{"compound": "La3Y2Si5", "space_group": "C2/m, No. 12", "method": "PET-OMat, harmonic, on a structure that the potential relaxed and DFT didn't", "MLIP-predicted lowest ω_opt(Γ) (< 0 if imaginary) [cm-1]": 60, "highest Γ-point phonon frequency without LO-TO splitting (machine-learning potential) [cm-1]": 330, "lowest vibrational wavenumber among modes that double the unit cell (machine-learned force field, negative when imaginary) [cm-1]": 31, "wavenumber of the largest imaginary mode from a machine-learned force field (written as negative, 0 if absent) [cm-1]": 0, "highest phonon frequency from a machine-learned interatomic potential [cm-1]": 334, "mean phonon frequency ⟨ω⟩ (MLIP) [cm-1]": 178}
{"compound": "InZr3N5", "space_group": "Cm, No. 8", "method": "r²SCAN", "average volume per atom [Å^3/atom]": 13}
{"compound": "Ti2Zn5Sn", "space_group": "P4/mmm, No. 123", "method": "r²SCAN", "formation energy [eV atom⁻¹]": -0.3}
{"compound": "VRu3Si2", "space_group": "P4/nmm", "system": "(100) surface", "method": "r²SCAN", "surface energy γ [J/m^2]": 1.9}